First-principles data

Si (elemental silicon) [Fd-3m, No. 227], intrinsic SF on (111), periodic images 44 Å apart
functional: r²SCAN
remark: not checked against measurements; a shift away from the gap comes only from the repetition
calculated bandgap narrowing: 0.038 eV
VBM shift relative to the perfect crystal: 0.066 eV
conduction band minimum relative to that of the pristine bulk: 0.028 eV